{"compound": "Ti2MoCo", "space_group": "P4/mmm", "method": "MACE-MPA-0 (machine-learned potential)", "lowest q = 0 optical phonon frequency ν_opt (minus sign if imaginary) [cm⁻¹]": 116.4}
{"compound": "WRuN₂", "space_group": "Cc, #9", "method": "PBE", "N(E) within ~0.4 eV of E_F [states/eV per atom]": 0.421}